When CdI2 (R-3m, no. 166) is calculated with rev-vdW-DF2, the shear modulus (Hill average) is 8.66 GPa, the Young's modulus (Hill average) is 22.17 GPa, the elastic constant C11 is 41.10 GPa, the elastic constant C12 is 14.51 GPa and the elastic constant C13 is 7.78 GPa. In experiments on CdI2 (CdI2 type, P-3m1), the shear modulus is 8.51 GPa (298 K, Hill average from single-crystal constants, Brillouin scattering).